formula & space group & system & theory & remark & result \\
\hline
rocksalt MgO & - & V_O-V_O pair, q = 0 & DFT-r2SCAN & leaves out electrons in basins with no nucleus & mean Bader charge on 2 Mg atoms at 1.5 Å from the defect centre 1.58 e; mean Bader charge on 4 Mg atoms at 2.6 Å from the defect centre 1.63 e; Bader atomic charge at a single O site (distance to defect centre: 2.6 Å) -1.70 e; mean Bader charge on 4 O atoms at 3.3 Å from the defect centre -1.68 e; mean Bader charge on 4 Mg atoms at 3.3 Å from the defect centre 1.63 e; mean Bader charge on 3 O atoms at 3.9 Å from the defect centre -1.68 e \\
one magnesium atom on an unsupported 1H-NbS₂ monolayer with a pair of sulfur vacancies stacked directly above one another in the two faces & - & at its final position after adsorption & rev-vdW-DF2 & - & Bader charge of Mg 1.31 e; Hirshfeld spin moment of Mg 0.00 μB; M_tot 0 μB; shortest Mg-S distance 2.54 Å; shortest Mg-Nb distance 2.90 Å \\
single Mg atom on free-standing monolayer 1H-WSe₂ with one Se of the top layer substituted by O & - & relaxed adsorption geometry, approach from above & r2SCAN+rVV10 & - & Bader charge of Mg 0.72 e; Hirshfeld spin moment of Mg 0.00 μB; M_tot 0 μB; shortest Mg-O distance 2.03 Å \\
GaAs & F-43m & Mg_Ga at the (111) intrinsic stacking fault, q = -1 & r2SCAN (VASP) & - & Bader charge on Mg at the site closest to the fault plane 1.5 e; minimum Mg–As separation for the site nearest the fault plane 2.545 Å; Mg off-site displacement (site nearest the fault plane) 0.01 Å; Q_Bader(Mg), far from the fault 1.5 e; distance from Mg to its nearest As neighbor in the bulk-like region far from the fault 2.533 Å; off-center displacement of Mg far from the fault 0.00 Å \\
InGaZnO₄ & P2/m & Mg_Zn-Zn_Ga pair, Ga and Zn ordered in rows, charge -1, atom: Mg with 5 O at 1.94 to 2.12 Å, part of the defect & DFT-r2SCAN & - & ground-state Bader charge of Mg 1.67 e \\
beta-Si₃N₄ & - & C_N-Mg_Si pair, charge -1, on the N site with 3 Si at 1.73 Å, atom: Mg with 3 N at 1.93 to 1.94 Å and 1 C at 2.10 Å, part of the defect & DFT-r2SCAN & - & ground-state Bader charge of Mg 1.60 e \\
W & Im-3m & Mg substituting for W at the unstable stacking fault for 1/2[11-1] slip on (112) & DFT-r2SCAN & - & Bader charge on Mg at the site closest to the fault plane 1.56 e; nearest-neighbour distance of Mg at the site closest to the fault plane 2.729 Å; Q_Bader(Mg), far from the fault 1.59 e; nearest-neighbor distance of Mg far from the fault 2.784 Å; relaxation volume at a bulk-like site far from the fault plane 0.3 Å3 \\
an extra Mg atom in amorphous Al3O3N & - & charge +2, mean over cells & DFT-r2SCAN & a learned potential made the glass & Bader charge of Mg at the start of migration 1.75 e; net magnetic moment (spin) before the hop 0 μB; nearest-neighbor distance of Mg in the initial state of migration 1.92 Å; elastic strain energy of the glass network at the start of migration 2.56 eV \\
single Mg atom on unsupported graphene with a 5-7-7-5 Stone-Wales defect & - & at its final position after adsorption & r2SCAN+rVV10 & - & Bader charge of Mg 0.96 e; Hirshfeld spin moment of Mg 0.77 μB; M_tot 0 μB; shortest Mg-C distance 2.43 Å \\
monoclinic HfO2 & P21/c & Mg on Hf's site next to Sn on Hf's site, charge 0, atom: Mg with 7 O at 2.03 to 2.31 Å, part of the defect & DFT-r2SCAN & - & ground-state Bader charge of Mg 1.71 e \\
Mg_i in a-SiN:H ([H] = 20 at.%) & - & charge state 0, averaged over the lowest-energy site in each cell & DFT-r2SCAN & the glass is a bond-switching model; the guest binds to a flaw of the glass in some cells & Bader charge of Mg 1.73 e; M_tot 0 μB \\
α-cristobalite SiO₂(101) surface with 4.9 single silanol groups per nm² & - & Mg atom (in C16H36MgN4; bonded to 2 N, and to 2 O of the surface) of reacted bis(N,N'-diisopropylacetamidinato)magnesium (turned into C16H36MgN4 (with H2 from the slab, on O)), adsorbed at an areal density of 0.61/nm² & r2SCAN on r2SCAN+rVV10 geometries & other products may be lower & Bader charge on Mg in the ground state 1.67 e; Mg Bader charge (core-hole state, incl. hole charge) 2.27 e; ΔN_Bader of the adsorbate (core-hole state minus ground state, overestimates charge transfer) 0.16 \\